We ran r²SCAN+rVV10 on Pm-3m RuAl(111) on I-42d SiO2(110) and found that its shortest nearest-neighbor distance across the interface is 1.76 Å.
When Er3Si5(0001)/Si(111), Cl interstitial at the interface (sheet concentration of 1.3×10¹⁴ atoms/cm²) is calculated with HSE06 hybrid DFT (remark: another sort of site lies lower; a lone dopant may differ; an idealized interface; the same calculation in r2SCAN failed its lab check), the energy change on moving the impurity from bulk silicon to the interface is -3.19 eV, the impurity segregation energy (interface minus bulk Er3Si5) is -0.89 eV and the partitioning energy (bulk Er3Si5 minus bulk Si) is -2.30 eV.
We ran r2SCAN meta-GGA on interfacial arsenic impurity on silicon lattice sites, TiN(111) on Si(111) (sheet concentration of 1.95×10¹⁴ atoms/cm²) (remark: the reference site may not be converged; a lone dopant may differ; an idealized interface; this method failed its lab check) and found that its energy change on moving the impurity from bulk silicon to the interface is -0.98 eV.
We ran r2SCAN meta-GGA on Cd on Ge(111) and found that its interface energy is 0.53 J/m2.